Simulation summary

Compound; Symmetry; Case; Method; Result
Sr2CuGa; R3m; Zr replacing Sr (site 1 of 2), 1 out of 14; PET-MAD-S 1.6 (machine-learned potential); substitution energy 0.94 eV
MnSe; P4/nmm; Sb replacing Mn, 1 out of 16; rVV10; "density of states within about 0.4 eV of the Fermi level 0.217 states/eV per atom; spin polarisation near the Fermi level -36.06 %; net spin moment of the cell 3.988 μB; largest spin moment on one atom 3.702 μB"
WPt3Ni(010); C2/c; 13.7-Å-thick slab; HSE06; density of states within about 0.2 eV of the Fermi level 0.579 states/eV per atom
Ta5Nb3; P4/mmm; -; PBEsol; "elastic constant C33 288.6 GPa; elastic constant C44 59.10 GPa; Poisson's ratio (Hill average) 0.361; longitudinal speed of sound in a polycrystal 4.476 km/s; transverse speed of sound in a polycrystal 2.086 km/s; elastic Debye temperature 268.8 K"